Simulation summary

zinc-blende gallium phosphide, +4.5% shear deformation between [110] and [001] by LDA => harmonic mean of the directional hole effective masses 0.209 m0 [measured: unstrained GaP (F-43m): hole mass 0.67 m_e (300 K)]
InAl2N3 in P-3m1, trigonal, (0001) biaxial strain, ε = +2% by PBEsol+D3 => harmonic mean of the directional hole effective masses 0.806 m0